Calculations on CH2NH2 on W(110) with rev-vdW-DF2 yield a shortest C-W distance (adsorbate C, surface W) of 2.27 Å, a shortest N-W distance (adsorbate N, surface W) of 2.23 Å, a maximum C–H bond distance in the adsorbate of 1.13 Å, an internal C-N bond length of the adsorbate of 1.50 Å and an internal N-H bond length of the adsorbate of 1.03 Å.